Compound & Space group & Method & Remark & Formation energy [eV per atom] \\
\hline
CdHgZnSe$_3$ & P3m1 & DFT (r2SCAN) & - & -0.6 \\
Ti$_2$PtNiGe$_2$ & P$\bar{4}$m2 & DFT-PBEsol & - & -0.8 \\
IrNiCu$_2$ & P4mm & DFT-PBEsol & - & 0.1 \\
BaRhSi$_2$ & R$\bar{3}$m & SOGGA11 & - & -0.7 \\
ordered YAs$_{0.75}$Sb$_{0.25}$ & Cmmm & DFT (r2SCAN) & - & -1.7 \\
ordered CdS$_{0.25}$Se$_{0.25}$Te$_{0.5}$ & I$\bar{4}$2m & DFT-PBEsol & - & -0.5 \\
InNbO$_4$ & P2/c & WC & - & -2.3 \\
ordered Sn$_{0.5}$Ge$_{0.5}$S$_{0.25}$Se$_{0.75}$ & R3m & vdW-DF-cx & doubtful: it includes the strain energy of another functional's geometry & -0.4 \\
Sc5GaN6 & P2/m & DFT-PBEsol & - & -1.7 \\
SrTa$_2$O$_6$ & P$\bar{3}$1m & DFT (r2SCAN) & - & -3.3 \\
CdPt$_2$Si$_2$ & C2/m & hybrid DFT (HSE06) & - & -0.6 \\
Y$_2$ZnCo$_3$ & R$\bar{3}$m & rVV10 & doubtful & -0.2 \\
Hf$_2$RuPd & Fm$\bar{3}$m & DFT-PBEsol & - & -0.7 \\
La2PtAu & R-3m & hybrid DFT (HSE06) & - & -1.0 \\
Ca3Ga3Si2NbO14 & P321 & r²SCAN+D3(BJ) & doubtful: it includes the strain energy of another functional's geometry & -2.9 \\
TiCoSi & P-62m & SCAN & doubtful: it includes the strain energy of another functional's geometry & -0.8 \\
YAg$_4$Ga & F$\bar{4}$3m & revTPSS & doubtful: it includes the strain energy of another functional's geometry & -0.2 \\
Nb3Si5As & C2 & rev-vdW-DF2 & - & -0.5 \\
LuScIn$_2$N$_4$ & R$\bar{3}$m & LAK & doubtful: it includes the strain energy of another functional's geometry & -1.0 \\
TaPt & P4/nmm & DFT (LDA) & - & -0.6 \\
CaNbO$_3$ & I4/mcm & AM05 & doubtful: it includes the strain energy of another functional's geometry & -3.0 \\
RuSn & P2$_1$3 & hybrid DFT (HSE06) & - & -0.2 \\
Sc$_6$RuP$_2$ & P$\bar{6}$2m & DFT (LDA) & - & -0.9 \\
LaYPt$_2$B$_2$N$_2$ & P4mm & revTPSS & - & -1.2 \\
SrAu$_2$Ga & R$\bar{3}$m & hybrid DFT (HSE06) & - & -0.6 \\
InAl$_2$NP$_2$ & I$\bar{4}$m2 & PET-OMAD-S (machine-learned potential) & - & -0.5 \\
Hf$_2$GaSb$_3$ & P$\bar{4}$m2 & PET-OMat-S (machine-learned potential) & - & -0.4 \\
WCoRu & Imm2 & PET-OMat-S (machine-learned potential) & - & 0.1 \\
CdZn$_2$O$_3$ & P31m & DFT-PBEsol & - & -1.3 \\
SrCu3O4 & P4/mmm & hybrid DFT (HSE06) & doubtful & -1.2 \\
NbAl$_5$ & P6$_3$22 & hybrid DFT (HSE06) & doubtful: it includes the strain energy of another functional's geometry & -0.3 \\
Mo$_3$In & P4/mmm & DFT (r2SCAN) & - & 0.2 \\